[r²SCAN with broken-symmetry determinants] +1 charge state of ClV in 3C-SiC strained by (0, 0, +1)% with an isotopic composition of 3.32% carbon-13 and 0.5% silicon-29: zero-spin state above the triplet = 0.18 eV
[r²SCAN energies of spin-polarised determinants] NV defect (q = −1) in (−1.4, +0.4, +1)%-strained diamond with a single Si in a side position: zero-spin state above the triplet = 0.047 eV
[r²SCAN broken-symmetry total energies] NV defect (q = −1) in 3C-SiC with strain components of +2%, +2% and +2% and isotopic fractions of 2.7% carbon-13 and 7% silicon-29: zero-spin state above the triplet = 0.19 eV